Simulation summary

According to optB88-vdW//r2SCAN+rVV10, the reaction O-H* + Ru(dmpd)2 → O-Ru(dmpd)* + Hdmpd (Ru(dmpd)2 = bis(2,4-dimethylpentadienyl)ruthenium) on amorphous SiO2 with 4.1 OH/nm² (1.45 nm² supercell) (remark: r2SCAN+rVV10 missed its lab check on barriers; a higher saddle may lie on the way; a lower path may exist; one patch of a glass that a learned potential made; the saddle may be that of another motion; the slab has a lower form) has an activation energy from the adsorbed state of 1.24 eV and a transition-state energy relative to the separated reactants of -0.27 eV.

At the RPBE//r2SCAN+rVV10 level, the reaction GeH2(g) + H* → GeH3* (insertion in a surface bond) at a surface Si atom on H-terminated Si(001)-(2×1) (2.36 nm² surface cell) (remark: not checked against measurements) shows an activation barrier relative to the adsorbed state of 0.04 eV, a transition-state energy relative to the separated reactants of -0.29 eV and a reverse barrier of 1.37 eV.